Simulation summary

HSE06 gives the (H_i + H_i) complex in h-boron nitride (at the measured lattice, charge +1, spin 1/2, about Cs symmetry, nucleus: B with 3 N at 1.44 to 1.45 Å, 3.03 Å from the atom with the most spin, mean of 2 alike) (remark: this charge is never the stable one) a CQ(¹¹B) of 3.66 MHz, an asymmetry of the EFG tensor of 0.09, a site spin magnetisation (Voronoi-cell integration) of 0.002 electrons, a s-orbital spin population in the atom's PAW sphere of -0.001 electrons and a l = 1 component of the spin population in the atom's PAW sphere of -0.003 electrons.